First-principles data

crystal	space group	system	functional	remark	result
Ba2Al3Sn	Pmm2	-	N12	-	volume 30 Å³/atom
BaPbCu4O6	C2/m	-	SevenNet-0 (machine-learned potential)	-	bulk modulus 88 GPa
Y2CN2O2	P-3m1	ε_biax = -3% in the (0001) plane	PBEsol	without LO-TO splitting	highest zone-center phonon frequency 2158 cm-1
Al4GaP2As3	I-4m2	-	rev-vdW-DF2	doubtful	mean electron effective mass 0.34 m_e
HgAcO6I	P312	ε_biax = +1% in the (10-10) plane	r2SCAN+rVV10	-	theoretical band gap 2.0 eV
MgGa2GeN4	I-42m	-0.5% uniaxial strain along [001]	BEEF-vdW	without LO-TO splitting	highest zone-center phonon frequency 677 cm-1
HgCu2Br2ClI	P1	-	r2SCAN	-	volume 28 Å³/atom
MgHgSe2	Pmc21	-	PET-OMat-S (machine-learned potential)	-	lowest optical phonon at the zone centre (negative if imaginary) 21.52 cm⁻¹
Ga4InAs2Sb3	Imm2	ε_biax = +2% in the (001) plane	HISS	-	theoretical smallest direct gap 0.755 eV; energy relative to the unstrained cell 6.857 meV/atom; mean in-plane stress, positive in tension 1.993 GPa
Mg2SSe	R-3m	(0001) plane strained biaxially by -3%, remaining dimensions unchanged	MN12-SX	-	theoretical smallest direct gap 4.282 eV
SnPt4Si3S4	P1	-	r2SCAN	-	mean distance from Sn to its 4 nearest neighbours 2.527 Å
Cu3Rh2Ba	P6/mmm	-	optB88-vdW	doubtful: it includes the strain energy of another functional's geometry	formation energy 0.0 eV/atom